Calculated properties

## amorphous Al2O3 surface with an OH density of 7.2 nm⁻², WCl5 adsorbed on a full inhibitor layer of bis(dimethylamino)dimethylsilane (bound by SiMe2(NMe2)2 + H* → SiC4H12N* + C2H7N; 1.8 per nm²), 1.11 nm² supercell
transition-state theory on r2SCAN+rVV10 results
remark: not checked against measurements; it binds more strongly between the inhibitors; one patch of a glass that a learned potential made; rates may be too high at low temperature; the slab has a lower form; with estimated vibrations
Arrhenius activation energy of molecular desorption (400 °C): 0.79 eV
log10 of the prefactor of molecular desorption in s⁻¹ (400 °C): 18.1
log10 of the rate constant of molecular desorption in s⁻¹ (250 °C): 10.5
log10 of the rate constant of molecular desorption in s⁻¹ (400 °C): 12.2

## bare Ru(0001) surface, (cyclopentadienyl)tris(dimethylamido)hafnium adsorbed on a full inhibitor layer of C6H6 (bound by C6H6 → C6H6*; 2.5 per nm²), 1.57 nm² supercell
transition-state theory on optB88-vdW//r2SCAN+rVV10 results
remark: not checked against measurements; with estimated vibrations
Arrhenius activation energy of molecular desorption (250 °C): 0.84 eV
log10 of the rate constant of molecular desorption in s⁻¹ (150 °C): 9.1
log10 of the rate constant of molecular desorption in s⁻¹ (250 °C): 11.0
log10 of the rate constant of molecular desorption in s⁻¹ (350 °C): 12.3

## amorphous SiO2 surface with an OH density of 4.1 nm⁻², methoxo(methyl)bis(methylcyclopentadienyl)hafnium adsorbed on a full inhibitor layer of acetic acid (bound by AcOH + OH* → C2H3O2* + H2O; 3.4 per nm²), less one molecule per cell,, 1.45 nm² supercell
transition-state theory on r2SCAN+rVV10 results
remark: not checked against measurements; one patch of a glass that a learned potential made; the slab has a lower form; with estimated vibrations
Arrhenius activation energy of molecular desorption (250 °C): 0.96 eV
log10 of the prefactor of molecular desorption in s⁻¹ (250 °C): 18.8
log10 of the rate constant of molecular desorption in s⁻¹ (150 °C): 7.3
log10 of the rate constant of molecular desorption in s⁻¹ (250 °C): 9.5
log10 of the rate constant of molecular desorption in s⁻¹ (350 °C): 11.0

## amorphous HfO2 surface with an OH density of 6.7 nm⁻², HfI4 adsorbed on a full inhibitor layer of (dimethylamino)trimethylsilane (bound by SiMe3(NMe2) + H* → SiC3H9* + C2H7N; 2.5 per nm²), less one molecule per cell,, 1.19 nm² supercell
transition-state theory on HSE06-D3(BJ)//r2SCAN+rVV10 results
remark: not checked against measurements; it binds more strongly between the inhibitors; one patch of a glass that a learned potential made; with estimated vibrations
Arrhenius activation energy of molecular desorption (250 °C): 1.91 eV
log10 of the rate constant of molecular desorption in s⁻¹ (150 °C): -3.5
log10 of the rate constant of molecular desorption in s⁻¹ (250 °C): 0.9
log10 of the rate constant of molecular desorption in s⁻¹ (350 °C): 3.8

## bare TiN(100), tetrakis(dimethylamido)hafnium adsorbed, 1.16 nm² cell
transition-state theory on rev-vdW-DF2//r2SCAN+rVV10 results
remark: not checked against measurements
Arrhenius activation energy of molecular desorption (250 °C): 2.41 eV
log10 of the rate constant of molecular desorption in s⁻¹ (150 °C): -5.1
log10 of the rate constant of molecular desorption in s⁻¹ (250 °C): 0.4
log10 of the rate constant of molecular desorption in s⁻¹ (350 °C): 4.1
log10 of the rate constant of molecular desorption in s⁻¹ (450 °C): 6.7

## bare W(110) surface, HfCl4 adsorbed on a full inhibitor layer of CF3COOH (bound by CF3COOH → C2OF3* + O* + ½ H2; 3.4 per nm²), 1.48 nm² supercell
transition-state theory on rev-vdW-DF2//r2SCAN+rVV10 results
remark: not checked against measurements; with estimated vibrations
Arrhenius activation energy of molecular desorption (250 °C): 0.86 eV
log10 of the rate constant of molecular desorption in s⁻¹ (150 °C): 8.1
log10 of the rate constant of molecular desorption in s⁻¹ (250 °C): 10.1
log10 of the rate constant of molecular desorption in s⁻¹ (350 °C): 11.4

## amorphous Si3N4, surface groups: 4.3 NH2/nm² + 4.3 NH/nm², (3-aminopropyl)triethoxysilane adsorbed, 1.16 nm² supercell
transition-state theory on optB88-vdW//r2SCAN+rVV10 results
remark: not checked against measurements; crowded by its periodic images; one patch of a glass that a learned potential made; the slab has a lower form
Arrhenius activation energy of molecular desorption (250 °C): 1.43 eV
log10 of the rate constant of molecular desorption in s⁻¹ (150 °C): 3.6
log10 of the rate constant of molecular desorption in s⁻¹ (250 °C): 6.9
log10 of the rate constant of molecular desorption in s⁻¹ (350 °C): 9.1
log10 of the rate constant of molecular desorption in s⁻¹ (450 °C): 10.7

## bare Mo(110) surface, bis(acetylacetonato)dioxomolybdenum adsorbed on a full inhibitor layer of (dimethylamino)trimethylsilane (bound by SiMe3(NMe2) → SiC5H14N* + ½ H2; 2.0 per nm²), less one molecule per cell,, 1.54 nm² supercell
transition-state theory on optB88-vdW//r2SCAN+rVV10 results
remark: not checked against measurements; its electronic state is in doubt; with estimated vibrations
Arrhenius activation energy of molecular desorption (250 °C): 5.32 eV
log10 of the rate constant of molecular desorption in s⁻¹ (150 °C): -41.2
log10 of the rate constant of molecular desorption in s⁻¹ (250 °C): -29.0
log10 of the rate constant of molecular desorption in s⁻¹ (350 °C): -20.8